First-principles data

With r²SCAN, we obtain for BiLaO₃ (space group Pnma) a total (electronic + ionic) dielectric constant of 27.5.